{"formula": "the aqueous cleavage of the Si-N bond of Si(NH2)2-NH in the ring Si(NH2)2NH(SiH2NH) (a cluster model of silicon nitride) by HF", "case": "3 further explicit waters, etchant at 1 mol/L, associative path", "xc": "ωB97M-V/SMD//B3LYP-D4", "remark": "this method missed its lab check", "electronic energy of the product complex relative to the isolated reactants [kJ mol⁻¹]": -225.8}
{"formula": "the aqueous cleavage of the Si-O bond of Si(C3H7)(OH)2-OSiH3 (a cluster model of a low-k film or a silane's monolayer) by HF with H3O⁺", "case": "3 further explicit waters, etchant at 1 mol/L, its parts already together, associative path", "xc": "ωB97M-V/SMD//B3LYP-D4", "remark": "this method missed its lab check", "electronic energy of the product complex relative to the isolated reactants [kJ mol⁻¹]": -62.4}
{"formula": "breaking of the Y-O bond in a cluster model of Y₂O₃, YF₂(H₂O)-OY(OH)₂(H₂O), on reaction with HF₂⁻ in the aqueous phase", "case": "3 added explicit waters, c(etchant) = 1 mol/L, via initial addition of the new group to the metal", "xc": "ωB97M-V/SMD//B3LYP-D4", "remark": "this method missed its lab check; includes the metal's uptake of water; the metal may hold too few waters; forms with a further bridge, which can be much lower, were left out", "electronic energy of the product complex relative to the isolated reactants [kJ mol⁻¹]": -186.5}
{"formula": "aqueous-phase silicon–nitrogen bond hydrolysis assisted by H₃PO₄ in silicon nitride modeled as the Si(NH₂)F₂-N(SiH₃)₂ cluster", "case": "3 additional explicit water molecules, 1 M etchant, associative mechanism", "xc": "ωB97M-V/SMD//B3LYP-D4", "remark": "this method missed its lab check", "electronic energy of the product complex relative to the isolated reactants [kJ mol⁻¹]": -113.8}
{"formula": "the aqueous cleavage of the Si-Si bond of SiH2(OH)-SiH2SiH3 (a cluster model of silicon) by HF2⁻", "case": "3 further explicit waters, etchant at 1 mol/L, associative path", "xc": "ωB97M-V/SMD//B3LYP-D4", "remark": "this method missed its lab check", "electronic energy of the product complex relative to the isolated reactants [kJ mol⁻¹]": -170.2}
{"formula": "Y-O bond breaking by HCl(aq) in Y₂O₃ modeled as an YCl₂(H₂O)-OY(OH)₂(H₂O) cluster", "case": "pathway with the new ligand coordinating to the metal first, 3 additional explicit waters, preformed etchant complex at 1 mol/L", "xc": "ωB97M-V/SMD//B3LYP-D4", "remark": "this method missed its lab check; includes the metal's uptake of water; the metal may hold too few waters; forms with a further bridge, which can be much lower, were left out", "electronic energy of the product complex relative to the isolated reactants [kJ mol⁻¹]": -170.4}
{"formula": "Ge-Si bond breaking by HF(aq) in SiGe modeled as a Ge(OH)₃-SiH₃ cluster", "case": "3 additional explicit water molecules, 1 M etchant, associative mechanism", "xc": "ωB97M-V/SMD//B3LYP-D4", "remark": "this method missed its lab check", "electronic energy of the product complex relative to the isolated reactants [kJ mol⁻¹]": -65.3}
{"formula": "the aqueous cleavage of the In-O bond of In(OH)2(H2O)-OIn(OH)2(H2O) (a cluster model of In2O3) by H2SO4", "case": "3 further explicit waters, etchant at 1 mol/L, its parts already together, a path on which the metal first binds the new group", "xc": "ωB97M-V/SMD//B3LYP-D4", "remark": "this method missed its lab check; includes the metal's uptake of water; the metal may hold too few waters; forms with a further bridge, which can be much lower, were left out", "electronic energy of the product complex relative to the isolated reactants [kJ mol⁻¹]": -195.6}